Computed values

At the PBE level, BiTh2O5 in C2/m shows a net magnetization of 0.00 μB/atom.